calcium difluoride (Fm-3m), C_Ca defect by DD-RSH-CAM (remark: this charge state isn't settled) -> minimum C–F interatomic distance in charge state +2 1.27 angstrom, C displacement from the ideal lattice site, charge state +2 0.77 angstrom, minimum C–F interatomic distance in charge state 0 1.28 angstrom, C displacement from the ideal lattice site, charge state 0 1.26 angstrom, minimum C–F interatomic distance in charge state -1 1.27 angstrom, C displacement from the ideal lattice site, charge state -1 1.47 angstrom
α-aluminum trifluoride (R-3c), C_F defect by DD-RSH-CAM -> minimum C–F interatomic distance in charge state +3 1.23 angstrom, C displacement from the ideal lattice site, charge state +3 1.78 angstrom, minimum C–F interatomic distance in charge state +2 1.36 angstrom, C displacement from the ideal lattice site, charge state +2 1.61 angstrom, minimum C–F interatomic distance in charge state +1 1.31 angstrom, C displacement from the ideal lattice site, charge state +1 0.62 angstrom